Computed values

When Sn4S5TeSe2 in Cm is calculated with GGA-PBE, the transverse speed of sound in a polycrystal is 2.044 km/s and the elastic Debye temperature is 225.9 K.